DFT results

1. Si₀.₅Ge₀.₅(100)-(2×1) with one H on each dimer atom, then O added at 6.5 per nm², recoil ejection of SiO from the surface, kick along the outward normal to the group SiO as a whole with ligands that it shared with its neighbours, which has 2 Si-Si, 1 Si-Ge and 1 O-Si bonds to the surface and whose Si lies 3.56 Å below the highest atom, 1.22 nm² cell at 0 K, one trajectory after a recoil of 11.18 eV: r2SCAN molecular dynamics rise in potential energy 88.03 fs into the simulation 7.08 eV, rise in potential energy 106.03 fs into the simulation 7.44 eV, rise in potential energy 125.53 fs into the simulation 8.00 eV, rise in potential energy 148.03 fs into the simulation 8.35 eV, rise in potential energy 172.03 fs into the simulation 8.47 eV
2. half-monolayer O on Mo(110), (2×1) structure with O in threefold-coordinated hollow sites, one impact of a neutral 15 eV Ar atom, along the surface normal, aimed 0.1 Å off the outermost atom (O), line of flight 0.10 Å from O located 1.1 Å above the top and 1.65 Å from Mo at the top, substrate at 0 K, depths positive below the host's highest atom, negative above: r2SCAN molecular dynamics (remark: one trajectory, not a mean) rise in potential energy 94.7 fs into the simulation 8.78 eV, rise in potential energy 115.7 fs into the simulation 8.79 eV, rise in potential energy 136.7 fs into the simulation 9.28 eV, rise in potential energy 157.7 fs into the simulation 6.92 eV, rise in potential energy 200.3 fs into the simulation 5.74 eV, rise in potential energy 284.2 fs into the simulation 6.58 eV